Simulation summary

formula & space group & case & theory & remark & result \\
\hline
monoclinic InGaZnO$_4$ & #10 & $\mathrm{v_{Ga}}$–$\mathrm{Zn_{Ga}}$ center, ordered-cation model, N↑ − N↓ equivalent to 1 μB at q = -1 and 0 μB at q = -2 & DD-r²SCAN & one charge is never the lowest (negative U); the spin is unsure; the pair isn't bound at some charges & mass-weighted displacement ΔQ between the charge states (-1/-2) 6.40 amu^½ Å; largest displacement of an atom between the charge states (-1/-2) 0.64 Å \\
the gas-phase dissociative electron attachment e⁻ + BMe2(tBu) → BMe(tBu)⁻ + CH3 & - & - & B2GP-PLYP-D3(BJ)//ωB97X-D3(BJ) & not checked against measurements & thermochemical threshold energy at 0 K 4.31 eV \\
polar Pca2₁ phase of HfO$_2$ with 6.25 cat.% Nd and compensating vacancies on 1.56% of O sites & - & (001) epitaxial film, biaxial strain of 0%, alloy modelled by one Hf$_{30}$Nd$_2$O$_{63}$ SQS, spatially uniform switching by oxygen transit through the metal planes, via Pbcm & LDA & the same calculation in r2SCAN+rVV10 missed its lab check; real films switch at far lower fields & intrinsic coercive field from the path's steepest slope (forward) 19.0 MV/cm; intrinsic coercive field from the path's steepest slope (backward) 18.5 MV/cm \\
hexagonal WSe$_2$ (2H, P63/mmc) with 12.5% V occupancy of the W site (2.0×10²¹ V atoms/cm³) & - & neutral dopants periodically arranged in the layered bulk, cell fixed to the undoped r2SCAN+rVV10 one, spin-orbit interaction omitted & r²SCAN on r²SCAN+rVV10 geometries & not checked against measurements; one dopant per cell can't show mixed charge states & number of free holes per dopant 1 \\
bilayer of α-In2Se3-type Al2Te3 (fourfold side down) in AbBcA AbBcA stacking & - & sites labeled bottom to top, uppercase for anions and lowercase for cations & HSE06-D3(BJ) on r²SCAN+rVV10 geometries & not checked against measurements; rough, as the gap is nearly or fully closed; sensitive to the layer spacing, which this method didn't relax & energy relative to AbBcA BcCaB stacking 152.49 meV per unit cell \\
Si$_3$H$_8$* → SiH$_3$SiH$_2$SiH$_2$* + H* step on Si-terminated Mo$_3$Si(110) at a N(CH$_3$)$_2$ precoverage of 3.7 nm⁻² & - & slab cell with a surface area of 1.35 nm² & rev-vdW-DF2 & not checked against measurements; the layer rearranges into a higher form than its reference, and a lower one may exist; an adsorbate has partly split; the search may have missed a lower arrangement of the layer & reaction energy (each species adsorbed separately) -0.28 eV \\
KNbO$_3$ perovskite & - & (110) film at +2% biaxial strain, space group Cm, pseudocubic axes a ≤ b, single domain at 0 K and fixed strain & LDA & the same calculation in r2SCAN+rVV10 missed its lab check; functionals give different space groups; seems to include a switch that may be irreversible; the cell is polar, so this may be a frozen ferroelectric's response; one mode may be slightly unstable; r2SCAN+rVV10 missed a lab check of how strain shifts anatase's soft mode & polarization induced by 1 MV/cm (normal to the film, in the softer sense) 27.62 μC/cm²; energy density stored at 1 MV/cm (normal to the film, in the softer sense) 5.78 J/cm³ \\
amorphous In-Ga oxide (In:Ga = 1:2) & - & O atom (bonded to 1 In and 2 Ga; 3.90 Å from the defect) at interstitial H (charge -1; as H on metal; nearest metals Ga at 1.6 Å, In at 2.5 Å, Ga at 2.7 Å, Ga at 2.8 Å and In at 3.5 Å) & LAK on r²SCAN geometries & such values missed their lab check; a learned potential made the glass; usually not the lowest form at this charge; includes a lasting rearrangement of the glass & quadrupole coupling C_Q of ¹⁷O 3.62 MHz \\
added carbon atom in amorphous Al$_{60}$Ti$_{40}$ & - & averaged over structural models, ZPE neglected & RPBE on rescaled r²SCAN geometries & not checked against measurements; a learned potential made the glass & solution energy at the most stable site (per atom, from diamond) -1.05 eV \\
Si_3≡C• defect near the interface of SiO$_2$ on the polar faces of 4H-SiC & - & 0.8 Å into the 4H-SiC from interface 2, the C face, (000-1), of 4H-SiC against SiO2, total charge +1, reaction: C-H → bare C + H in a nearby bond & r²SCAN + harmonic transition-state theory & one path at one site in one model; the products have a lower arrangement; only H's modes are counted; no tunnelling; the same calculation in HSE06 missed its lab check & kinetic isotope effect on the reverse rate, hydrogen over deuterium (at 125 °C) 3.4 \\
InP & P63mc & wurtzite structure, in shear on (0001) along [1-100], other stresses relaxed & r²SCAN & - & strain energy (at 21% shear strain) 92.5 meV/atom; strain energy (at 24.5% shear strain) 122.1 meV/atom; strain energy (at 28% shear strain) 153.7 meV/atom; strain energy (at 31.5% shear strain) 186.5 meV/atom; strain energy (at 35% shear strain) 219.1 meV/atom; strain energy (at 38.5% shear strain) 247.1 meV/atom \\
m-HfO$_2$ & - & $\mathrm{N_{O}}$–$\mathrm{N_{O}}$ center, O sites: CN = 3 to Hf, d$_{avg}$ = 2.08 Å, and CN = 3 to Hf, d$_{avg}$ = 2.08 Å, M = 1 μB (q = +3), 2 μB (q = +2), metastable at q = +3 & DD-r²SCAN & it has rearranged away from the named sites; the spin is unsure; the host also self-traps holes; such barriers missed their lab check, and real ones can be far lower & classical capture barrier from the configuration-coordinate curves (hole capture at charge +2) 0.17 eV; Marcus capture barrier (hole capture at charge +2) 0.13 eV \\